DFT results

## Y12Ni6Te (#204)
DFT (r2SCAN) results
mean Bader charge (Ni): -1.96 e
mean Bader charge (Te): -1.73 e

## SrSnSeS (#25)
r2SCAN+rVV10 results
mean Bader charge (Sr): 1.51 e
mean Bader charge (Sn): 0.95 e
mean Bader charge (Se): -1.29 e
mean Bader charge (S): -1.18 e

## Ca28Al11 (#44)
DFT (r2SCAN) results
mean Bader charge (Ca): 1.22 e
mean Bader charge (Al): -3.10 e

## NaAgPb2I6 (#146)
r2SCAN+rVV10 results
mean Bader charge (Na): 0.86 e
mean Bader charge (Ag): 0.42 e
mean Bader charge (Pb): 1.02 e
mean Bader charge (I): -0.55 e

## AgCuPO4 (#82)
r2SCAN+U results
mean Bader charge (Ag): 0.72 e
mean Bader charge (Cu): 1.26 e
mean Bader charge (P): 3.86 e
mean Bader charge (O): -1.46 e

## Y2Ru5GeSi2 (#127)
DFT (r2SCAN) results
mean Bader charge (Y): 1.66 e
mean Bader charge (Ru): -0.86 e
mean Bader charge (Ge): 0.03 e
mean Bader charge (Si): 0.48 e

## calcium dioxide (CaO2) (#63)
DFT (r2SCAN) results
mean Bader charge (Ca): 1.60 e
mean Bader charge (O): -0.80 e

## Fe2NiPt5 (#55)
DFT (r2SCAN) results
mean Bader charge (Fe): 0.99 e
mean Bader charge (Ni): 0.33 e
mean Bader charge (Pt): -0.46 e

## Mg2RhIn3 (P63/mmc)
DFT (r2SCAN) results
mean Bader charge (Mg): 1.49 e
mean Bader charge (Rh): -1.38 e
mean Bader charge (In): -0.54 e

## Ni3PdO (#221)
DFT (r2SCAN) results
mean Bader charge (Ni): 0.52 e
mean Bader charge (Pd): -0.46 e
mean Bader charge (O): -1.11 e

## MoAlGe (#153)
DFT (r2SCAN) results
mean Bader charge (Mo): -0.59 e
mean Bader charge (Al): 1.52 e
mean Bader charge (Ge): -0.93 e

## Y2NS (#160)
DFT (r2SCAN) results
mean Bader charge (Y): 1.76 e
mean Bader charge (N): -2.05 e
mean Bader charge (S): -1.47 e